- antipolar o-Hf0.5Zr0.5O2 (Pbca) with 12.5% Sc cation substitution compensated by 3.12% vacancies on the O sublattice, stress-free, one quasi-random Hf14Zr14Sc4O62 cell: HSE06 on r2SCAN+rVV10 geometries (remark: not checked against measurements) HOMO energy relative to the polar Pca2_1 phase, anion-aligned -0.09 eV, ΔE_CBM vs polar Pca21 phase (anion alignment) -0.08 eV
- non-polar orthorhombic (Pbcn) Hf0.5Zr0.5O2 with W on 12.5% of the cation sites and compensating vacancies on 6.25% of the cation sites, stress-free, one quasi-random Zr14Hf12W4O64 cell: HSE06 on r2SCAN+rVV10 geometries (remark: not checked against measurements; the polar phase is strongly distorted) HOMO energy relative to the polar Pca2_1 phase, anion-aligned -0.16 eV, ΔE_CBM vs polar Pca21 phase (anion alignment) 0.05 eV